Crystal; Space group; Theory; Result
rhombohedral Al4As8Ga3In; #160; PET-OMat-S (machine-learned potential); "elastic constant C44 32.57 GPa; Poisson's ratio (Hill average) 0.250; Vickers hardness (empirical estimate) 5.538 GPa; longitudinal speed of sound in a polycrystal 5.005 km/s; transverse speed of sound in a polycrystal 2.889 km/s; elastic Debye temperature 329.4 K"
trigonal CNbZr; #156; MS2; "density of states within about 0.2 eV of the Fermi level 1.004 states/eV per atom; mean Fermi velocity 2.753 10⁵ m/s"